Computed values

According to DFT-PBEsol, a neutral magnesium vacancy (V<sub>Mg</sub>) in cubic Sc<sub>2</sub>MgO<sub>4</sub> (Fd-3m, No. 227) (28-atom cell, chemical potentials of the pure elements) has an energy of formation of 9.16 eV. At the DFT-r2SCAN level, Heusler Ni<sub>2</sub>ZnGe shows an average DOS within approximately ±0.4 eV of the Fermi level of 0.480 states/eV per atom. According to PET-OMat-S (machine-learned potential), an orthorhombic CuSn<sub>4</sub>(110) slab (Ccce, No. 68) (11.3 Å slab) has a specific surface energy of 0.41 J/m^2. At the WC level, a phosphorus dopant on a sulfur site (P<sub>S</sub>) in rhombohedral sodium chromium disulfide (R-3m, No. 166) ((0001)-oriented, in-plane biaxial strain of -3%, 1 of 14 sites doped) (remark: doubtful: it includes the strain energy of another functional's geometry) shows a substitutional energy of 2.06 eV.